DFT results

formula	symmetry	theory	mixing energy relative to Ni₂ZnSn₄ and Ni₂ZnPb₄ in the R-3m structure [meV atom⁻¹]
Ni2ZnSnPb3	Cm	MACE-MPA-0 (machine-learned potential)	5.128